Computed values

crystal  space group  theory  energy of mixing from MgAg2GeTe4 and MgAg2SiTe4 in the I-4 structure [meV/atom]
Ag4 Ge1 Mg2 Si1 Te8  C2, monoclinic  LDA  0.654